First-principles data

| Formula | Symmetry | Case | Functional | Remark | Result | experimental value |
|---|---|---|---|---|---|---|
| RbMgH₂F | P4/mmm | - | vdW-DF2 | - | V/N 14.2 A^3/atom | - |
| Cs₂MgH₄ | I4/mmm | - | HSE06 | without LO-TO splitting | maximum zone-center phonon frequency (no LO-TO splitting) 1038 cm-1 | - |
| Zr₂Bi | I4/mmm | - | PBEsol | - | electronic density of states near the Fermi level (within about 0.2 eV) 0.812 states/eV per atom; C11 126.3 GPa; C12 98.95 GPa; C13 84.58 GPa; C33 168.9 GPa; C44 -2.27 GPa | - |
| In₃BN₂P₂ | P4̄m2 | (001) plane strained biaxially by +0.75% | PBEsol | - | V/N 16.7 A^3/atom | - |
| ZnHgGe₂O₆ | R3 | - | QSGW | - | calculated E_g (direct) 3.417 eV | - |
| Mg₃Y₂Sc | P4/mmm | - | optB88-vdW | doubtful: it includes the strain energy of another functional's geometry | ΔE_f -0.07 eV atom⁻¹ | - |
| In3SbSe2 | Immm | at 0.5 GPa | r2SCAN | without LO-TO splitting | maximum zone-center phonon frequency (no LO-TO splitting) 163 cm-1 | - |
| Ba₂LaPdO₆ | Fm3̄m | - | PBEsol | - | K_0 131 GPa | - |
| Ni3CuN | Pm-3m | - | RPA@PBEsol | doubtful: it includes the strain energy of another functional's geometry | ΔE_f 0.04 eV atom⁻¹ | - |
| ScNi₄Cu | F4̄3m | - | mBEEF | - | V/N 12.2 A^3/atom | - |
| HfTa₂Ru₃ | P4/mmm | - | MACE-MPA-0 (machine-learned potential) | doubtful: the cell is unstable against strain in DFT | Hill-averaged shear modulus G_H 17.36 GPa; polycrystalline Young's modulus (Hill) 50.59 GPa; C11 201.7 GPa; C12 201.3 GPa; C13 182.7 GPa; C33 209.8 GPa | - |
| In2AlP2As | P3m1 | - | GFN1-xTB (tight binding) | - | lowest Γ-point phonon frequency excluding acoustic modes (imaginary reported as negative) 26.21 cm-1 | - |
| β-gallium monoselenide | - | 0.5 GPa | r2SCAN+D3(BJ) | - | a-axis length 3.743 angstrom; c-axis length 15.92 angstrom; D_calc 5.112 g cm⁻³; mean nearest-neighbour (NN) spacing 2.438 angstrom; minimum distance from Ga to its nearest neighbors 2.425 angstrom; largest Ga–ligand distance in the first coordination shell 2.452 angstrom | GaSe (hexagonal, P63/mmc) at ambient pressure: density 5.03 g/cm³; GaSe (β (GaS type), P63/mmc) at ambient pressure: a = 3.742 Å (β assignment uncertain) |
| Rb₂CaCl₂I₂ | I4/mmm | 3 GPa | PBEsol | - | lowest Γ-point phonon frequency excluding acoustic modes (imaginary reported as negative) 34.97 cm-1; mean high-frequency relative permittivity 3.316; directionally averaged long-wavelength refractive index 1.821; birefringence n_∥ − n_⊥ relative to the optic axis 0.054 | - |
| Sc₂PbTiO₆ | R3 | - | MACE-MPA-0 (machine-learned potential) | - | ΔE_f -3.00 eV atom⁻¹ | - |
| layered hexagonal MgMoN₂ | - | - | r2SCAN | - | calculated band gap 0.85 eV | - |